First-principles data

- Li4Mg3B2 (P-6m2), ISPIN = 1: r2SCAN incompressibility 33 GPa
- ZnHfO3 (R-3): HSE06 cell volume per atom 11.6 A^3/atom